r²SCAN+rVV10 gives an isolated slab with 6 metal-atom layers built from bulk ferroelectric Pca21 Hf₀.₅Zr₀.₅O₂ in the (001) orientation (H₂O coverage of 2 per 26 Å² on each side, polar axis along [001], Hf and Zr on alternating planes, faces identified by the as-cut polarization) (remark: not checked against measurements; the film left that phase as it relaxed, and what it became depends on the search; sensitive to the arrangement of H; the k-mesh can miss a band edge) an ionisation energy (polarization's positive face) of 5.06 eV, an ionisation energy (polarization's negative face) of 5.49 eV, an electron affinity (polarization's positive face) of 0.62 eV and an electron affinity (polarization's negative face) of 1.05 eV.